HSE06 hybrid DFT gives Hf5MoIr4 (P4/mmm) an E_f of -0.86 eV/atom.

PET-OMat-S (machine-learned potential) gives Zr3HfCN3 (P4/mmm) an E_f of -1.63 eV/atom.